* MgHg2Zn2Te5 [R3m]: HISS theoretical band gap 1.35 eV
* La4Sc [I4/mmm], (110) surface, 10.2 Å film: HSE06 hybrid DFT density of states within about 0.2 eV of the Fermi level 1.209 states/eV per atom
* orthorhombic AgCu₃La₂ [Fmmm, no. 69]: r2SCAN meta-GGA density of states within about 0.4 eV of the Fermi level 0.646 states/eV per atom
* trigonal LaMgNi₂P₂ [P3̄m1, no. 164]: DFT (PBEsol) formation energy -0.94 eV/atom